(100)-oriented Al₂InPd₈ surface (space group C2/m), 6.4 Å thick film
functional: PET-OMat-S (machine-learned potential)
surface energy per unit area: 1.55 J m⁻²

(010)-oriented Al₄AuPdY₂ surface (space group Amm2), 6.5 Å thick film
functional: WC
remark: doubtful: it includes the strain energy of another functional's geometry
surface energy per unit area: 1.68 J m⁻²

(110)-oriented InNbHf surface (space group I4mm), 22.6 Å thick film
functional: r²SCAN+D3(BJ)
surface energy per unit area: 2.10 J m⁻²

(010)-oriented Ag₂GeS₃ surface (space group Cc), 6.0 Å thick film
functional: r²SCAN+D3(BJ)-ATM
surface energy per unit area: 0.50 J m⁻²

(112̄0)-oriented LaKSSe surface (space group R3m), 8.6 Å thick film
functional: DFT-HSE06
surface energy per unit area: 0.61 J m⁻²

Cs2WBr6 (space group Fm-3m), (111) surface, 18.3 Å film
functional: optB88-vdW
remark: doubtful: it includes the strain energy of another functional's geometry
surface energy per unit area: 0.20 J m⁻²

(110)-oriented AgPtZrMg surface (space group F4̄3m), 4.6 Å thick film
functional: DFT-r2SCAN
surface energy per unit area: 1.31 J m⁻²

(101)-oriented Al₂BaGe₂ surface (space group I4/mmm), 8.1 Å thick film
functional: DFT-r2SCAN
remark: doubtful: it includes the strain energy of another functional's geometry
surface energy per unit area: 0.68 J m⁻²